Computed values

* gaseous HfCl3I, name: trichloroiodohafnium: r²SCAN-D4//ωB97X-D3(BJ) (remark: not checked against measurements) vertical ionization energy 10.01 eV, IP_ad 9.82 eV, electron affinity E(optimized neutral) − E(optimized anion) 1.25 eV
* Re_W in free-standing monolayer 2H-WSe2 under 4% biaxial tensile strain: HSE06 hybrid DFT (remark: depends on the cell's size; a hybrid suits the metal reservoir poorly; a lower bound, as the guest's own compounds aren't counted; not checked against measurements) zero-charge defect formation energy, tungsten-rich growth conditions, bulk hcp Re as reference phase 1.34 eV, zero-charge defect formation energy, selenium-rich growth conditions, bulk hcp Re as reference phase -0.46 eV
* Nd-doped, O-deficient anatase TiO2 (2 Nd_Ti + 1 V_O in 12 f.u.), most stable configuration found, fully relaxed cell, P1 symmetry, ideal anatase axes with a ≤ b: GGA-PBEsol (remark: not checked against measurements; the anatase cell is partly reconstructed) lattice constant a 3.540 Å, unit cell parameter b 3.671 Å, c-axis length 11.230 Å, volume per f.u. 36.32 Å3, maximum absolute deviation of the lattice angles α, β, γ from 90° 4.1 °
* Si(001)/SiO2/HfO2 structure with aluminum incorporated in the gate dielectric, mean line of the regular Si atoms inside the amorphous SiO2 on the channel's upper face in a stack: PBEsol on HSE06 geometries (remark: one small model of the interface; the frozen core made Si's shifts 12% too large in test molecules) spread (standard deviation) of initial-state 2p core-level shifts among silicon atoms 0.15 eV
* zinc-blende aluminum arsenide (space group F-43m, #216), vacancy on Al's site, -3 charge state, 1 × 10²⁰ defects per cm³, at 300 K within the relaxation time approximation, excluding scattering by free carriers: HSE06 (partly with r²SCAN force constants) + T-matrix and Boltzmann transport (remark: the same calculation in r2SCAN missed its lab check on dopants that give free carriers; the defect's scattering is probably a little low; the change in the bonds probably reaches beyond the atoms calculated; a lower structure may have been missed; this charge state may not be the stable one) cut-off frequency below which phonon modes account for 50% of the lattice heat conduction 1.5 THz, Λph at 50% cumulative κph 340 nm
* c-silicon, point defect Mn(Si), charge +1, spin 1, about Td symmetry, nucleus: Mn with 4 Si at 2.48 to 2.49 Å, part of the defect and with the most spin: r²SCAN on HSE06 geometries (remark: may be spin-contaminated) site spin magnetisation (Voronoi-cell integration) 3.701 electrons
* the gas-phase reaction cyclo[CH(CH3)CH2CH2CH2CH2] → cyclo[C(CH3)CH2CH2CH2CH2] + H: CCSD(T)//PBE0-D3(BJ) (remark: not checked against measurements) reaction enthalpy ΔrH at T = 298 K 396.7 kJ/mol
* clean ruthenium (0001) surface, HfCl4 adsorbed on a full inhibitor layer of butanal (bound by butanal → C4H7O* + ½ H2; 3.8 per nm²), at a gas pressure of 10 Pa, in a 1.57 nm² simulation cell: transition-state theory on rev-vdW-DF2//r²SCAN+rVV10 (remark: not checked against measurements; it binds more strongly between the inhibitors; with estimated vibrations) log₁₀ of the equilibrium fractional surface coverage of the undissociated molecule at 250 °C, reactions excluded -9.4
* Mn_3 cluster on 1L-MoS2, lowest-lying isomer found, unreacted with the support: rev-vdW-DF2 (remark: the same calculation in r2SCAN+rVV10 missed its lab check; rests on an intact structure that is metastable against reacting with the surface; its magnetic state differs between methods) Eb/n relative to isolated adatoms (positive = attractive) 0.84 eV, detachment energy of one atom to an isolated adatom 1.45 eV, Eb = (E_slab + n E_atom − E_cluster/slab)/n 1.82 eV
* gas-phase reaction Si(OMe)3(OEt) → Si(OH)(OMe)3 + C2H4: PBE0-D3(BJ) (remark: not checked against measurements) reaction enthalpy ΔHr at T = 298 K 68.6 kJ/mol, reaction entropy ΔSr (298 K, 1 bar) 163 J/(mol K)
* β-gallium oxide (space group C2/m, #12), point defect V(O), 0 charge state, on the oxygen site with 3 gallium neighbors between 1.84 and 1.94 Å: r2SCAN meta-GGA (remark: such values missed their lab check, which had only other elements) initial-state chemical shift of the Ga 2p binding energy with respect to the defect-free host, averaged over 2 atoms located 1.6 Å from the center of the defect 0.07 eV, Ga 2p EB(defective) − EB(pristine) in the initial-state picture for an atom 2.1 Å from the defect centre 0.53 eV, Ga 2p EB(defective) − EB(pristine) in the initial-state picture for an atom 3.4 Å from the defect centre 0.07 eV
* reaction of NH2OH, via its O atom, with the SiO2 cluster model Si(OH)2F-OSi(OH)3 that breaks the Si–O bond in aqueous solution, 3 added explicit waters, c(etchant) = 1 mol/L, along the associative path: ωB97M-V/SMD//B3LYP-D4 (remark: this method missed its lab check; the change with temperature is unreliable) Gibbs free energy of activation ΔG‡ at 80 °C for the greatest climb from the reactants or any previously reached minimum 82.4 kJ/mol, log₁₀(k_TST/s⁻¹) per bond (80 °C, [etchant] = 1 M) 0.7